First-principles data

Q: What does HSE06 give for monoclinic Mg3Sc2SiO8 in #8?
A: The unit cell dimension a is 16.58 Å, the b is 3.240 Å, the unit-cell edge length c is 5.714 Å, the density is 3.471 g cm⁻³, the nearest-neighbor distance averaged over all atoms is 1.887 Å and the conventional-cell β is 96.36 deg.

Q: What does r2SCAN give for As substituting for In in φ-AgIn2 in I4/mcm (1 in 16)?
A: The unit cell dimension a is 6.867 Å, the unit-cell edge length c is 5.659 Å, the avg. dopant–NN distance (15 neighbors) is 3.337 Å and the ΔV/V (per-atom volumes) is -1.069 %.

Q: What does r2SCAN give for monoclinic Ag3Cu2Al5 in #8?
A: The unit cell dimension a is 9.890 Å, the b is 2.870 Å and the unit-cell edge length c is 10.77 Å.

Task: estimate the r2SCAN result for In5Al2As7 in I-4m2.
Answer: unit cell dimension a 4.233 Å and unit-cell edge length c 41.79 Å

Q: What does r2SCAN give for an In substitutional on Pd in cubic SrPdP in #198 (substituted fraction x = 1/8)?
A: The unit cell dimension a is 6.492 Å, the avg. dopant–NN distance (3 neighbors) is 2.569 Å and the ΔV/V (per-atom volumes) is 3.138 %.

Q: What does r2SCAN give for monoclinic LiRuO3 in #11?
A: The unit cell dimension a is 5.414 Å, the b is 3.009 Å, the unit-cell edge length c is 7.111 Å, the density is 4.503 g cm⁻³, the nearest-neighbor distance averaged over all atoms is 1.878 Å and the conventional-cell β is 96.58 deg.

Task: estimate the r2SCAN result for a Ga substitutional on Cd (next to 4 S) in tetragonal Mg2Cd3S4Te in #119 (substituted fraction x = 1/15).
Answer: unit cell dimension a 4.223 Å, unit-cell edge length c 29.07 Å, avg. dopant–NN distance (4 neighbors) 2.374 Å and ΔV/V (per-atom volumes) -0.142 %

Q: What does r2SCAN give for orthorhombic Y2RhNi3Ga4 in #21?
A: The unit cell dimension a is 5.762 Å, the b is 5.763 Å and the unit-cell edge length c is 9.838 Å.

Q: What does r2SCAN give for a Hf substitutional on Y (site 1 of 2) in monoclinic Y3Sc2InN6 in #12 (substituted fraction x = 1/9)?
A: The unit cell dimension a is 10.52 Å, the b is 4.734 Å, the unit-cell edge length c is 6.644 Å, the avg. dopant–NN distance (6 neighbors) is 2.244 Å and the ΔV/V (per-atom volumes) is -1.578 %.

Task: estimate the PBEsol result for a Mn substitutional on Co in monoclinic Fe3CoP4 in #6 (substituted fraction x = 1/4).
Answer: unit cell dimension a 5.059 Å, b 3.070 Å, unit-cell edge length c 5.656 Å, avg. dopant–NN distance (10 neighbors) 2.436 Å and ΔV/V (per-atom volumes) 0.146 %

Task: estimate the r2SCAN result for a Sb substitutional on Te (4-fold site) in orthorhombic Tl2SnTe5 in #69 (substituted fraction x = 1/20).
Answer: unit cell dimension a 12.03 Å, b 12.10 Å, unit-cell edge length c 15.27 Å, avg. dopant–NN distance (4 neighbors) 3.018 Å and ΔV/V (per-atom volumes) 0.038 %

Q: What does PBEsol give for rhombohedral LiSnBr3 in #161?
A: The unit cell dimension a is 7.190 Å, the unit-cell edge length c is 18.96 Å, the density is 4.288 g cm⁻³, the nearest-neighbor distance averaged over all atoms is 2.703 Å and the minimum distance between any two atoms is 2.666 Å.

Q: What does r2SCAN give for tetragonal Ca2Au4AgGa3 in #115?
A: The unit cell dimension a is 4.324 Å and the unit-cell edge length c is 11.06 Å.

Task: estimate the r2SCAN result for monoclinic Cu2GeSTe2 in #8.
Answer: unit cell dimension a 6.969 Å, b 12.25 Å, unit-cell edge length c 4.169 Å, density 5.670 g cm⁻³, nearest-neighbor distance averaged over all atoms 2.386 Å and average distance from S to its 4 nearest neighbors 2.347 Å

Q: What does HSE06 give for Rb4SSe in P4/mmm?
A: The unit cell dimension a is 5.599 Å and the unit-cell edge length c is 7.934 Å.

Q: What does r2SCAN+D3(BJ) give for Cl substituting for S (site 4 of 5) in Hf2Sn2S5Se3 in P3m1 (1 in 15)?
A: The unit cell dimension a is 3.707 Å, the unit-cell edge length c is 24.16 Å, the avg. dopant–NN distance (3 neighbors) is 2.769 Å and the ΔV/V (per-atom volumes) is 0.771 %.